Simulation summary

| crystal | symmetry | system | method | ΔQ (0/-1) [amu^½ Å] | maximum ionic displacement between the 0 and -1 charge states [Å] |
|---|---|---|---|---|---|
| monoclinic hafnium dioxide | P2$_{1}$/c, monoclinic | titanium at the hafnium position (Ti$_{\mathrm{Hf}}$), spin-polarized, total moment 0 μB at charge state 0 and 1 μB at charge state -1 | DD-r2SCAN | 1.60 | 0.13 |